{"formula": "InAlSe2", "sg": "I4/mcm", "xc": "LDA", "elastic stiffness coefficient c33 [GPa]": 97.93, "elastic stiffness coefficient c44 [GPa]": 26.40, "maximum phonon frequency at Γ (simulation cell) [cm^-1]": 430.0, "Voigt-Reuss-Hill Poisson ratio ν_VRH": 0.221, "polycrystalline longitudinal sound velocity [km s⁻¹]": 3.809, "isotropic aggregate V_S [km s⁻¹]": 2.280}
{"formula": "V2Ru3Cu", "sg": "P4/mmm", "xc": "PBEsol", "elastic stiffness coefficient c33 [GPa]": 385.2, "elastic stiffness coefficient c44 [GPa]": 104.1, "direction-averaged Drude plasma frequency [eV]": 3.973, "intraband plasma frequency ω_p (E ∥ ab) [eV]": 4.152, "c-axis Drude plasma frequency [eV]": 3.591, "mean ρ_0 × λ over crystal directions [10⁻¹⁶ Ω m²]": 15.43}
{"formula": "AuNi2Si", "sg": "I4/mcm", "xc": "PBEsol", "elastic stiffness coefficient c33 [GPa]": 297.6, "elastic stiffness coefficient c44 [GPa]": 58.29, "maximum phonon frequency at Γ (simulation cell) [cm^-1]": 387.6, "Voigt-Reuss-Hill Poisson ratio ν_VRH": 0.360, "polycrystalline longitudinal sound velocity [km s⁻¹]": 4.836, "isotropic aggregate V_S [km s⁻¹]": 2.261}
{"formula": "YRhSi", "sg": "P4/nmm", "xc": "HSE06", "elastic stiffness coefficient c33 [GPa]": 114.6, "elastic stiffness coefficient c44 [GPa]": 70.01, "Voigt-Reuss-Hill Poisson ratio ν_VRH": 0.226, "polycrystalline longitudinal sound velocity [km s⁻¹]": 5.563, "isotropic aggregate V_S [km s⁻¹]": 3.309, "Debye characteristic temperature from elastic data [K]": 410.5}
{"formula": "Ti6BAs2", "sg": "P-62m", "xc": "HSE06", "elastic stiffness coefficient c33 [GPa]": 243.5, "elastic stiffness coefficient c44 [GPa]": 123.7, "Voigt-Reuss-Hill Poisson ratio ν_VRH": 0.218, "polycrystalline longitudinal sound velocity [km s⁻¹]": 7.429, "isotropic aggregate V_S [km s⁻¹]": 4.461, "Debye characteristic temperature from elastic data [K]": 601.1}
{"formula": "copper germanium telluride (Cu2GeTe3)", "sg": "P31m", "xc": "PBEsol", "elastic stiffness coefficient c33 [GPa]": 95.89, "elastic stiffness coefficient c44 [GPa]": 12.83, "Voigt-Reuss-Hill Poisson ratio ν_VRH": 0.420, "polycrystalline longitudinal sound velocity [km s⁻¹]": 3.355, "isotropic aggregate V_S [km s⁻¹]": 1.242, "Debye characteristic temperature from elastic data [K]": 141.1}
{"formula": "NbPdAl", "sg": "P6_3/mmc", "xc": "HSE06", "elastic stiffness coefficient c33 [GPa]": 233.0, "elastic stiffness coefficient c44 [GPa]": 29.96, "Voigt-Reuss-Hill Poisson ratio ν_VRH": 0.366, "polycrystalline longitudinal sound velocity [km s⁻¹]": 5.476, "isotropic aggregate V_S [km s⁻¹]": 2.515, "Debye characteristic temperature from elastic data [K]": 337.3}
{"formula": "HfVAl6", "sg": "P4/mmm", "xc": "PBEsol", "elastic stiffness coefficient c33 [GPa]": 244.2, "elastic stiffness coefficient c44 [GPa]": 103.0, "Voigt-Reuss-Hill Poisson ratio ν_VRH": 0.173, "polycrystalline longitudinal sound velocity [km s⁻¹]": 6.947, "isotropic aggregate V_S [km s⁻¹]": 4.367, "Debye characteristic temperature from elastic data [K]": 572.0}
{"formula": "Ta4Cr3", "sg": "I4/mmm", "xc": "r2SCAN", "elastic stiffness coefficient c33 [GPa]": 348.9, "elastic stiffness coefficient c44 [GPa]": 26.68, "Voigt-Reuss-Hill Poisson ratio ν_VRH": 0.413, "polycrystalline longitudinal sound velocity [km s⁻¹]": 4.512, "isotropic aggregate V_S [km s⁻¹]": 1.740, "Debye characteristic temperature from elastic data [K]": 237.5}
{"formula": "ScRhGaAl4", "sg": "P4/mmm", "xc": "HSE06", "elastic stiffness coefficient c33 [GPa]": 205.8, "elastic stiffness coefficient c44 [GPa]": 68.85, "Voigt-Reuss-Hill Poisson ratio ν_VRH": 0.243, "polycrystalline longitudinal sound velocity [km s⁻¹]": 6.545, "isotropic aggregate V_S [km s⁻¹]": 3.812, "Debye characteristic temperature from elastic data [K]": 492.0}
{"formula": "AlRuAs", "sg": "P4/nmm", "xc": "HSEsol", "elastic stiffness coefficient c33 [GPa]": 352.4, "elastic stiffness coefficient c44 [GPa]": 59.84, "Voigt-Reuss-Hill Poisson ratio ν_VRH": 0.279, "polycrystalline longitudinal sound velocity [km s⁻¹]": 6.141, "isotropic aggregate V_S [km s⁻¹]": 3.400, "Debye characteristic temperature from elastic data [K]": 453.6}
{"formula": "TaZnBi", "sg": "I4/mmm", "xc": "HSE06", "elastic stiffness coefficient c33 [GPa]": 98.53, "elastic stiffness coefficient c44 [GPa]": 44.75, "Voigt-Reuss-Hill Poisson ratio ν_VRH": 0.298, "polycrystalline longitudinal sound velocity [km s⁻¹]": 3.359, "isotropic aggregate V_S [km s⁻¹]": 1.802, "Debye characteristic temperature from elastic data [K]": 217.7}